Simulation summary

formula	symmetry	theory	remark	energy of mixing from Hf3N2O3 and Ge3N2O3 in the Cmcm structure [meV/atom]
Hf3Ge3N4O6	Amm2, No. 38	HSE06	doubtful: it includes the strain energy of another functional's geometry	110.5